{"compound": "tetragonal Ti3Au2Ga", "space_group": "P4/mmm, tetragonal", "method": "PBEsol", "enthalpy of formation [eV atom⁻¹]": -0.46}
{"compound": "orthorhombic KYLuF7", "space_group": "Amm2, orthorhombic", "method": "r²SCAN", "enthalpy of formation [eV atom⁻¹]": -4.15}
{"compound": "TiIrAs", "space_group": "P-62m", "method": "WC", "remark": "doubtful: it includes the strain energy of another functional's geometry", "enthalpy of formation [eV atom⁻¹]": -0.68}
{"compound": "cubic LiMgZrAu", "space_group": "F-43m, cubic", "method": "PET-MAD-S 1.6 (machine-learned potential)", "enthalpy of formation [eV atom⁻¹]": -0.42}